| Crystal | Symmetry | Functional | Enthalpy of mixing ΔH_mix from the Amm2 end members B2Al2P3As and B2Al2P3Sb [meV per atom] |
|---|---|---|---|
| orthorhombic B4Al4P6SbAs | Imm2 | r2SCAN | 3.993 |